{"compound": "polar orthorhombic (Pca21) ZrO₂ with V on 3.12% of the cation sites and N on 1.56% of the anion sites", "system": "stress-free, one quasi-random Zr31VO63N cell, single domain, axis 1 the long one and 3 along the polarization as counted from fluorite", "method": "HSE06", "remark": "not checked against measurements", "piezoelectric stress constant e31 [C m⁻²]": -2.34, "piezoelectric stress constant e32 [C m⁻²]": -1.91, "piezoelectric stress constant e15 [C m⁻²]": -0.43, "piezoelectric stress constant e24 [C m⁻²]": 0.64}
{"compound": "polar orthorhombic (Pca21) ZrO₂ with V on 6.25% of the cation sites and N on 3.12% of the anion sites", "system": "stress-free, one quasi-random Zr30V2O62N2 cell, single domain, axis 1 the long one and 3 along the polarization as counted from fluorite", "method": "PBEsol", "remark": "not checked against measurements", "piezoelectric stress constant e31 [C m⁻²]": -2.34, "piezoelectric stress constant e32 [C m⁻²]": -2.14, "piezoelectric stress constant e15 [C m⁻²]": -0.43, "piezoelectric stress constant e24 [C m⁻²]": 0.77}